Simulation summary

HSE12+SOC run on HfZrMoZn (space group P4mm) finished: electronic density of states near the Fermi level (within about 0.2 eV) = 0.686 states/eV per atom, average Fermi velocity = 4.664 10⁵ m/s
r2SCAN+SOC run on Ba2Zn2Al (space group C2/m) finished: electronic density of states near the Fermi level (within about 0.2 eV) = 0.763 states/eV per atom
BEEF-vdW run on MgPd5Zn2 (space group I4/mmm), (100) surface plane, t_film = 6.1 Å (remark: doubtful) finished: electronic density of states near the Fermi level (within about 0.2 eV) = 0.324 states/eV per atom
LDA run on MgSc2Pt2 (space group P4/mbm), (100) surface plane, t_film = 7.5 Å (remark: doubtful) finished: electronic density of states near the Fermi level (within about 0.2 eV) = 0.747 states/eV per atom
HSE06 run on RhPd8 (space group I4/mmm), (110) surface, 11.6 Å film finished: electronic density of states near the Fermi level (within about 0.2 eV) = 1.028 states/eV per atom
BLYP run on La2AgCu (space group Pmn21) finished: electronic density of states near the Fermi level (within about 0.2 eV) = 0.803 states/eV per atom
PBEsol run on Ti10Sn7 (space group P-31m), (10-11) surface plane, t_film = 8.7 Å finished: electronic density of states near the Fermi level (within about 0.2 eV) = 1.139 states/eV per atom
r2SCAN run on FeIr2Rh, (100) film, thickness ≈ 8 Å, indexed as {110} in the underlying tetragonal cell finished: electronic density of states near the Fermi level (within about 0.2 eV) = 0.949 states/eV per atom, spin polarization near EF = -10.37 %, maximum local spin moment = 3.363 Bohr magnetons
r2SCAN+SOC run on LaSc5Zn4 (space group P4/mmm), (101) surface plane, t_film = 6.5 Å finished: electronic density of states near the Fermi level (within about 0.2 eV) = 1.087 states/eV per atom
PBEsol run on Sr2MgPt2Sn3 (space group Cm), (010) surface, 6.6 Å film finished: electronic density of states near the Fermi level (within about 0.2 eV) = 0.556 states/eV per atom
HSE06 run on Ti3TaIn2C2 (space group P3m1), (11-20) surface plane, t_film = 4.7 Å finished: electronic density of states near the Fermi level (within about 0.2 eV) = 0.428 states/eV per atom
PBEsol run on Ta5Nb2, (101) film, parent-cubic {710} orientation, thickness of about 10 Å, with replacement of the outermost tantalum by titanium finished: electronic density of states near the Fermi level (within about 0.2 eV) = 1.164 states/eV per atom
PBEsol run on Nb2NiGe2 (space group C2/m) finished: electronic density of states near the Fermi level (within about 0.2 eV) = 0.308 states/eV per atom
HISS run on MgTaPt2, (110) film, approx. thickness 12 Å, Cd instead of the outermost Mg finished: electronic density of states near the Fermi level (within about 0.2 eV) = 0.447 states/eV per atom
HSE03 run on Ta6Ru5Rh, (100) film, about 12 Å thick ({110} on the underlying tetragonal axes), with Co for the outermost Ru finished: electronic density of states near the Fermi level (within about 0.2 eV) = 0.652 states/eV per atom
PBEsol run on NiAgCu2 (space group R3m), (11-20) surface plane, t_film = 5.3 Å finished: electronic density of states near the Fermi level (within about 0.2 eV) = 0.781 states/eV per atom, maximum local spin moment = 0.474 Bohr magnetons